{"compound": "Ga dangling bond back-bonded to three N atoms near the interface of SiO₂ on the polar faces of GaN", "system": "0.7 Å into the GaN from interface 1, the Ga face, (0001), of GaN against SiO2, total charge 0, reaction: Ga-H + HF → Ga-F + H2", "method": "RPBE", "remark": "one path at one site in one model; the H2 is bound to the site; an end point may not be fully relaxed; the path dips below its end; not checked against measurements", "product-state energy referenced to the isolated neutral passivated defect and gaseous HF [eV]": -0.23}